Computed values

AlInAsSb [Pmm2] by GGA-PBE → alloy formation enthalpy from the P-4m2 parent compounds In2AsSb and Al2AsSb 14.47 meV/atom